Computed values

Calculations on gaseous SeS2 (name: selenium disulfide) with binary-encounter-Bethe (BEB) theory on Hartree-Fock orbitals with an ωB97M-V threshold (remark: not checked against measurements; its ionization threshold is unsure; spin-contaminated) yield an electron-impact TICS at 70 eV of 10.8 Å², an electron-impact TICS at 100 eV of 10.0 Å², an electron-impact TICS at 200 eV of 7.44 Å², an electron-impact TICS at 500 eV of 4.13 Å² and an electron-impact TICS at 1000 eV of 2.45 Å².
Calculations on gaseous LuI3 (name: lutetium triiodide) with binary-encounter-Bethe (BEB) theory on Hartree-Fock orbitals with an ωB97M-V threshold (remark: not checked against measurements; Hartree-Fock's electronic state may differ from DFT's) yield an electron-impact TICS at 70 eV of 18.5 Å², an electron-impact TICS at 100 eV of 17.1 Å², an electron-impact TICS at 200 eV of 12.8 Å², an electron-impact TICS at 500 eV of 7.38 Å² and an electron-impact TICS at 1000 eV of 4.56 Å².